Formula, Space group, System, Functional, Remark, Result
CaMg₆Zn₆, No. 191, "(10-11)-oriented surface, 12.6 Å film", r2SCAN+D3(BJ)-ATM, doubtful, DOS within ~0.2 eV of E_F 0.321 states/eV per atom
TiCo₆Sn₆, No. 191, "(10-11)-oriented surface, 4.0 Å film", PBEsol, -, DOS within ~0.2 eV of E_F 1.259 states/eV per atom; DOS spin polarization near E_F -27.00 %; largest atomic spin magnetic moment 1.426 μ_B
CaVGe₃, No. 194, "(10-10)-oriented surface, 5.3 Å film", LDA, doubtful, DOS within ~0.2 eV of E_F 0.497 states/eV per atom
CoPt5, P-62m, -, HSE06, -, DOS within ~0.2 eV of E_F 0.714 states/eV per atom; DOS spin polarization near E_F -65.06 %; largest atomic spin magnetic moment 2.530 μ_B
SrAl2, P6/mmm, "(11-20) surface, 13.9 Å film", r2SCAN, -, DOS within ~0.2 eV of E_F 0.651 states/eV per atom
Nb₃Ru₄Cu, No. 139, "(1 0 0)-oriented surface, 6.6 Å film", r2SCAN, -, DOS within ~0.2 eV of E_F 0.940 states/eV per atom
RhSb₃S₈, No. 166, "2D form, 1 layer", LDA, -, DOS within ~0.2 eV of E_F 0.536 states/eV per atom
MoCo2Al, P4/mmm, "(110) surface, 3.8 Å film", MS1, -, DOS within ~0.2 eV of E_F 1.187 states/eV per atom
Y₃RhGa₃Sn₂, No. 189, "(10-10)-oriented surface, 6.2 Å film", HSE06, doubtful, DOS within ~0.2 eV of E_F 0.474 states/eV per atom
Hf₄CN, No. 109, "(1 0 0)-oriented surface, 11.3 Å film", r2SCAN, -, DOS within ~0.2 eV of E_F 0.584 states/eV per atom
Ru₂CoNi₂Al₅, No. 123, "(1 1 0)-oriented surface, 6.2 Å film", r2SCAN, -, DOS within ~0.2 eV of E_F 0.465 states/eV per atom; DOS spin polarization near E_F -9.66 %; largest atomic spin magnetic moment 1.009 μ_B
YbCuAs₂, No. 129, "(1 0 0)-oriented surface, 3.9 Å film", HSEsol, -, DOS within ~0.2 eV of E_F 0.225 states/eV per atom
GdMn₂Si₂, No. 139, "(1 0 0)-oriented surface, 5.8 Å film", HSE06, -, DOS within ~0.2 eV of E_F 0.403 states/eV per atom; DOS spin polarization near E_F 28.39 %; largest atomic spin magnetic moment 7.223 μ_B
ZrTaSnSe₆, No. 8, "2D form, 1 layer", vdW-DF-C09, -, DOS within ~0.2 eV of E_F 0.275 states/eV per atom
Zr₂PdZn₂, No. 127, "(1 0 1)-oriented surface, 10.0 Å film", vdW-DF-C09, -, DOS within ~0.2 eV of E_F 0.844 states/eV per atom
Hf2NiC, Cmcm, "(110) surface, 13.1 Å film", r2SCAN, -, DOS within ~0.2 eV of E_F 0.578 states/eV per atom